Simulation summary

CH<sub>3</sub>CHCH<sub>2</sub>* dissociation to CH<sub>2</sub>CHCH<sub>2</sub>* + H* at the (100) surface of rhodium by RPBE//rev-vdW-DF2 (remark: not checked against measurements) => reaction energy at infinite separation of the adsorbed species -0.22 eV